DFT results

Within harmonic transition-state theory on r²SCAN+rVV10//rev-vdW-DF2, dissociation of adsorbed Si₂H₆ into 2 adsorbed SiH₃ on Ru(0001) at a Cl precoverage of 5.9 nm⁻² (cell cross-section 1.02 nm^2) (remark: the same calculation in rev-vdW-DF2 missed its lab check on clean surfaces' barriers; the barrier may be too low, as DFT didn't follow the whole path) is found to have a log10(k_rev/s⁻¹) at 300 °C, per site at unit coverages of -0.6 and a log10(reaction probability per collision from the gas) at 300 °C, site blocking by the layer ignored of 0.0.